r²SCAN+rVV10 run on α-quartz SiO2(0001) with 9.7 geminal silanols per nm², reaction O-H* + SiH3(NiPr2) → O-SiH3* + HNiPr2 (first ligand exchange), 1.44 nm² cell (remark: the saddle covers only part of the step) finished: Bader charge on the reacting O atom in the transition state = -1.54 e, Bader charge on the reacting H atom in the transition state = 0.57 e, Bader charge on the reacting Si atom in the transition state = 2.88 e, Bader charge on the reacting N atom in the transition state = -1.44 e